compound & system & theory & remark & electron-phonon coupling constant λ \\
\hline
alpha-Ca & (111) plane strained biaxially by -1% & DFT (PBEsol) & doubtful & 0.145 \\